Formula; Symmetry; System; Theory; Result
Lu2HfS5; C2/m; (100) surface; r2SCAN+rVV10; valence band maximum below the vacuum level 6.38 eV
orthorhombic ZnAlNOF₆; Pnma, #62; -; the Bethe-Salpeter equation for an X-ray absorption spectrum (on r2SCAN's bands); N K-edge XANES first-peak cross section (BSE) 11.24 Mb